Crystal, Space group, System, Functional, Result
hexagonal Co5Al, "P-62m, hexagonal", -, DFT-PBEsol, cell volume per atom 10.7 Å³/atom
trigonal AuAgCuIn, "P3m1, trigonal", "(11-20)-oriented surface, 4.5 Å film", DFT-PBEsol, electron work function 4.66 eV
orthorhombic Sc3Al2As3Se3, "Pmm2, orthorhombic", -, DFT-r2SCAN, cell volume per atom 28.0 Å³/atom
tetragonal ScNbAs, "P4/nmm, tetragonal", "substitutional zirconium impurity at the scandium site, 1 in 8", DFT-r2SCAN, substitution energy E_sub 0.05 eV